Calculated properties

formula & space group & system & method & remark & result \\
\hline
periclase (MgO) & - & point defect Hf_Mg, charge state +1, 1 unpaired electron, free-carrier scattering neglected & HSE06 (partly with r2SCAN force constants) + T-matrix and Boltzmann transport & the same calculation in r2SCAN missed its lab check on dopants that give free carriers; the defect's scattering is probably a little low; leaves out scattering by the defect's spin or reorientation & threshold defect concentration (lowering the lattice thermal conductivity at 300 K by 10%) 1.3e+19 cm⁻³; threshold defect concentration (lowering the lattice thermal conductivity at 300 K by 50%) 2e+20 cm⁻³ \\
cubic ZnSe & - & point defect Ge_Zn, charge state +2, free-carrier scattering neglected & r2SCAN + T-matrix and Boltzmann transport & this method missed its lab check on dopants that give free carriers; the defect's scattering is probably a little low; the change in the bonds probably reaches beyond the atoms calculated & threshold defect concentration (lowering the lattice thermal conductivity at 300 K by 10%) 4e+19 cm⁻³; threshold defect concentration (lowering the lattice thermal conductivity at 300 K by 50%) 7.6e+20 cm⁻³ \\
cubic BAs & - & point defect Y_B, charge state +2, off-center Y, free-carrier scattering neglected & HSE06 (partly with r2SCAN force constants) + T-matrix and Boltzmann transport & the same calculation in r2SCAN missed its lab check on dopants that give free carriers; rough, as its electronic state depends on the k-points; the force constants are rough & threshold defect concentration (lowering the lattice thermal conductivity at 300 K by 10%) 2.4e+17 cm⁻³; threshold defect concentration (lowering the lattice thermal conductivity at 300 K by 50%) 2.5e+18 cm⁻³ \\
zinc-blende AlAs & - & point defect Ni_Al, uncharged, 3 unpaired e⁻ & HSE06 (partly with r2SCAN force constants) + T-matrix and Boltzmann transport & the same calculation in r2SCAN missed its lab check; leaves out scattering by the defect's spin or reorientation & threshold defect concentration (lowering the lattice thermal conductivity at 300 K by 10%) 5.7e+18 cm⁻³; threshold defect concentration (lowering the lattice thermal conductivity at 300 K by 50%) 8.4e+19 cm⁻³ \\
zinc-blende GeSi & F-43m & Sr on Si's site, ordered model, neutral, Sr relaxed off the site, like an interstitial beside a vacancy & HSE06 (partly with r2SCAN force constants) + T-matrix and Boltzmann transport & the same calculation in r2SCAN missed its lab check; rough, as its electronic state depends on the k-points; the real, disordered material conducts heat much less well; rough, as an atom is too loosely held to be harmonic & threshold defect concentration (lowering the lattice thermal conductivity at 300 K by 10%) 9e+17 cm⁻³; threshold defect concentration (lowering the lattice thermal conductivity at 300 K by 50%) 1.4e+19 cm⁻³ \\
4H-SiC & - & point defect Fᵢ, polytype 4H, defect charge +1, excl. free-carrier scattering, directional avg. & r2SCAN + T-matrix and Boltzmann transport & this method missed its lab check on dopants that give free carriers; the defect's scattering is probably a little low; rough, as an atom is too loosely held to be harmonic & threshold defect concentration (lowering the lattice thermal conductivity at 300 K by 10%) 8.9e+18 cm⁻³; threshold defect concentration (lowering the lattice thermal conductivity at 300 K by 50%) 1.6e+20 cm⁻³ \\
diamond-cubic Ge & #227 & point defect Te_Ge, charge state +1, 1 unpaired electron, free-carrier scattering neglected & r2SCAN + T-matrix and Boltzmann transport & this method missed its lab check on dopants that give free carriers; leaves out scattering by the defect's spin or reorientation; sensitive to a small gap between the defect's levels & threshold defect concentration (lowering the lattice thermal conductivity at 300 K by 10%) 1.2e+19 cm⁻³; threshold defect concentration (lowering the lattice thermal conductivity at 300 K by 50%) 2.1e+20 cm⁻³ \\
ZB GaAs & - & point defect Ta_Ga, charge state +2, free-carrier scattering neglected & r2SCAN + T-matrix and Boltzmann transport & this method missed its lab check on dopants that give free carriers; the defect's scattering is probably a little low & threshold defect concentration (lowering the lattice thermal conductivity at 300 K by 10%) 6.6e+18 cm⁻³; threshold defect concentration (lowering the lattice thermal conductivity at 300 K by 50%) 9.3e+19 cm⁻³ \\
beta-Ga₂O₃ & #12 & point defect Ni_Ga, defect of charge +1 on the octahedral gallium site, ignoring scattering by free electrons and holes, mean over crystal directions & r2SCAN + T-matrix and Boltzmann transport & this method missed its lab check on dopants that give free carriers; the defect's scattering is probably a little low; the change in the bonds probably reaches beyond the atoms calculated & threshold defect concentration (lowering the lattice thermal conductivity at 300 K by 10%) 1.7e+20 cm⁻³ \\
AlSb & F-43m & C on Al's site, charge -1, no free-carrier scattering & r2SCAN + T-matrix and Boltzmann transport & this method missed its lab check on dopants that give free carriers; the defect's scattering is probably a little low & threshold defect concentration (lowering the lattice thermal conductivity at 300 K by 10%) 9e+18 cm⁻³; threshold defect concentration (lowering the lattice thermal conductivity at 300 K by 50%) 1e+20 cm⁻³ \\
beta-Si₃N₄ & - & point defect H_N, H at the 2c N site (threefold axis), charge state -2, relaxed off-centre like an interstitial beside a vacancy, free-carrier scattering excluded, isotropic average & PBEsol (partly with r2SCAN force constants) + T-matrix and Boltzmann transport & the same calculation in r2SCAN missed its lab check on dopants that give free carriers; the defect's scattering is probably a little low; this method makes the pure crystal's conductivity far too high; a defect's relative effect may be much too large; rough, as an atom is too loosely held to be harmonic & threshold defect concentration (lowering the lattice thermal conductivity at 300 K by 10%) 7e+18 cm⁻³; threshold defect concentration (lowering the lattice thermal conductivity at 300 K by 50%) 8.9e+19 cm⁻³ \\
sapphire (Al₂O₃) & - & point defect Mnᵢ, charge state +3, 2 unpaired electrons, free-carrier scattering neglected, directionally averaged & PBEsol (partly with r2SCAN force constants) + T-matrix and Boltzmann transport & the same calculation in r2SCAN missed its lab check on dopants that give free carriers; the defect's scattering is probably a little low; leaves out scattering by the defect's spin or reorientation & threshold defect concentration (lowering the lattice thermal conductivity at 300 K by 10%) 2.5e+19 cm⁻³; threshold defect concentration (lowering the lattice thermal conductivity at 300 K by 50%) 3.9e+20 cm⁻³ \\